Computed values

Formula  Symmetry  System  Functional  Remark  Result
La₂Ni₃PtSi₃Ge  P-4m2  -  DFT-PBEsol  -  V/N 16.4 Å³/atom
MgLa2Si2  P4/mbm  Ca substituting for La, 1 in 12  DFT-PBEsol  -  substitutional energy 0.64 eV
α-PbO2-type GeO₂  Pbcn  Au(Ge) center, 1 in 16  hybrid DFT (HSE06)  -  substitutional energy 7.46 eV
intermetallic Sr₃Mg₂Au₃Sn  Amm2  (010) surface, 13.5 Å film  N12  -  electronic density of states near the Fermi level (within about 0.2 eV) 0.621 states/eV per atom
rhombohedral LaGaO₃  R-3c  Ag(Ga) center, 1 in 8  DFT (r2SCAN)  -  substitutional energy 6.30 eV
cesium silver zirconium fluoride CsAgZrF₆  P312  neutral V(F) center, 54-atom cell  hybrid DFT (HSE06)  -  calculated largest spacing between adjacent energy levels near the Fermi level 2.498 eV; calculated occupied-unoccupied gap 1.796 eV; total spin moment m_s of the cell 1 Bohr magnetons; largest atomic spin magnetic moment 0.142 Bohr magnetons
intermetallic Mg₂LaPd₂  I4/mmm  Sc(La) center, 1 in 5  DFT (r2SCAN)  -  substitutional energy 1.00 eV
intermetallic Sr₃Ca₄Zn  P4/mmm  neutral Cᵢ center, 32-atom cell  BEEF-vdW  -  electronic density of states near the Fermi level (within about 0.4 eV) 1.122 states/eV per atom
Y6GaSn2  P-62m  (10-10) surface, 7.1 Å film  optB88-vdW  doubtful: it includes the strain energy of another functional's geometry  surface energy 1.24 J m⁻²
intermetallic SrYPb₆  Fm-3m  neutral Sr(Pb) center, 32-atom cell, from the pure elements  MACE-MPA-0 (machine-learned potential)  -  defect formation enthalpy ΔH_f -0.22 eV
rhodium gallium germanide Rh₂Ga₂Ge  P-3m1  (10-10) surface, 7.2 Å film  hybrid DFT (HSE06)  doubtful: it includes the strain energy of another functional's geometry  surface energy 1.46 J m⁻²
AlB2-type MnB2  P6/mmm  Ge substituting for Mn, 1 in 8  DFT (r2SCAN)  not the ground state; doubtful  total spin moment m_s of the cell 23.06 Bohr magnetons
In₆NP₂As₃  P1  Se(As) center (site 1 of 3), 1 in 12  BEEF-vdW  doubtful: it includes the strain energy of another functional's geometry  substitutional energy -0.86 eV
Ga₄BNP₄  Cm  (010) surface, 3.6 Å film  hybrid DFT (HSE06)  -  calculated minimum vertical band gap 2.633 eV
intermetallic Fe₈Ga  Immm  -  DFT-PBEsol  -  net magnetic moment μ 1.77 μB/atom
cesium lithium yttrium bromide CsLi₂YBr₆  P1  Cd(Li) center (site 2 of 2), 1 in 6  SOGGA  doubtful: it includes the strain energy of another functional's geometry  substitutional energy 3.04 eV
Rh2Pd3  -  (0001) film, about 11 Å thick ({111} on the underlying cubic axes)  DFT (LDA)  -  work function Φ 5.64 eV
Bi₂Ge₃O₉  P6₃/m  Zn(Bi) center, 1 in 4  r²SCAN+rVV10  doubtful: the moment doesn't fit the electron count, so bands are partly filled on this k-mesh  total spin moment m_s of the cell 0.778 Bohr magnetons; largest atomic spin magnetic moment 0.111 Bohr magnetons
CSiGe₂  Pmn2₁  -  HSE12s  -  electronic density of states near the Fermi level (within about 0.4 eV) 0.023 states/eV per atom
ordered W₀.₂₅Mo₀.₇₅S₀.₇₅Se₁.₂₅  Pm  Cl(S) center (site 1 of 3), 1 in 6  HSE06+D3(BJ)  doubtful: it includes the strain energy of another functional's geometry  substitutional energy 1.54 eV
intermetallic La₃In₂Ga₂  C2/m  (010) surface, 10.4 Å film  DFT (r2SCAN)  -  surface energy 0.97 J m⁻²
intermetallic Co₂PtNi  I4/mmm  -  MS-PBEl  -  electronic density of states near the Fermi level (within about 0.4 eV) 0.811 states/eV per atom; spin polarization P close to the Fermi level -55.48 %; largest atomic spin magnetic moment 1.981 Bohr magnetons
LaBiO2Se  P21/m  -  DFT-PBEsol  -  calculated minimum vertical band gap 2.396 eV
copper titanium germanide CuTiGe  P6₃mc  -  PET-OMAD-S (machine-learned potential)  without LO-TO splitting  ω_max(Γ) 276 cm⁻¹